Computed values

r2SCAN+U predicts that PuTa6Cl18 in R-3 has a total magnetic moment per atom of 0.16 Bohr magnetons per atom.
r²SCAN gives Hf4Co in No. 87 a Fermi-level DOS including spin-orbit effects of 0.98 per eV per atom and a binding energy per atom relative to free atoms (SOC included) of 5.84 eV per atom.